Q: What does DD-r2SCAN give for bismuth on the indium site (Bi(In)) in zincblende InP (F-43m) (ground-state structure at each charge state q)?
A: The isotropic principal value of the elastic dipole (positive if it expands the crystal) (charge +1, Fermi level at the valence band top) is 5.8 eV.

Q: What does r²SCAN give for interstitial helium (He(i)) in zincblende ZnS (F-43m) (lowest-energy structure on the migration pathway) (remark: not checked against measurements)?
A: The isotropic principal value of the elastic dipole (positive if it expands the crystal) (charge 0) is 2.2 eV.